First-principles data

r²SCAN+rVV10 with HSE06 band edges run on CaFI on PtTe2 (remark: this method failed a lab check: barrier for holes) finished: valence band discontinuity ΔE_v (positive if higher in PtTe2) = 2.56 eV
r²SCAN+rVV10 with HSE06 band edges run on bilayer with PtSeS on top of GeSe (remark: this method failed a lab check: barrier for holes) finished: valence band discontinuity ΔE_v (positive if higher in GeSe) = 1.44 eV